DFT results

compound & symmetry & system & method & result \\
\hline
LiCrP2O7 & P21 & at 300 K & r2SCAN+U & lattice thermal conductivity 5.9 W/(m K); isotopically pure lattice thermal conductivity 5.9 W/(m K); lattice thermal conductivity in 100 nm grains 3.6 W/(m K); lattice thermal diffusivity 2.6 mm²/s; isochoric heat capacity 2.28 MJ/(m³ K); heat capacity weighted anharmonic linewidth percent of frequency 1.7 \\
α-silver antimony disulfide & C2/c & electrons & r2SCAN+SOC & Seebeck coefficient at 900 K (doping 1e+18 per cm³) -658 μV/K; Seebeck coefficient at 900 K (doping 1e+19 per cm³) -461 μV/K; Seebeck coefficient at 900 K (doping 1e+20 per cm³) -265 μV/K; Seebeck coefficient at 900 K (doping 1e+21 per cm³) -93 μV/K \\
TiGeO$_4$ & Cmmm & holes & HSE06+SOC & Seebeck coefficient at 300 K (doping 1e+18 per cm³) 559 μV/K; Seebeck coefficient at 300 K (doping 1e+19 per cm³) 362 μV/K; Seebeck coefficient at 300 K (doping 1e+20 per cm³) 176 μV/K; Seebeck coefficient at 300 K (doping 1e+21 per cm³) 51 μV/K \\
orthorhombic palladium diselenide & Pbca & temp. 600 K & r2SCAN+rVV10 & median free path (heat carriers) 18 nm; median speed (heat carriers) 2.1 km/s; median lifetime (heat carriers) 8.1 ps \\